Computed values

CuNi2I6 (space group No. 12), 2D form, 2L | PBE (remark: not the ground state) | electron work function: 5.27 eV
Ag6AsPS8 (space group Pm) | PBE+D3(BJ) | directionally averaged hole effective mass (harmonic mean): 0.899 m_0